GaYRb$_{2}$Br$_{6}$ (R$\bar{3}$, no. 148), on the lattice of Rb2ScGaBr6 by PET-OMAD-S (machine-learned potential) (remark: without LO-TO splitting) => ω$_{max}$(Γ) 195 cm^-1
ordered In$_{2.5}$Ga$_{0.5}$S$_{4}$ (I$\bar{4}$, no. 82), -2% uniaxial strain along [110] by r2SCAN (remark: doubtful: the cell's symmetry or starting geometry may have kept it from a lower structure; without LO-TO splitting) => ω$_{max}$(Γ) 333 cm^-1
ZnCuAgGeTe$_{4}$ (I$\bar{4}$, no. 82), +0.75% biaxial strain in the (001) plane by PBEsol (remark: without LO-TO splitting) => ω$_{max}$(Γ) 213 cm^-1
CdAgLiSiSe$_{3}$Te (P1, no. 1) by r2SCAN (remark: without LO-TO splitting) => ω$_{max}$(Γ) 414 cm^-1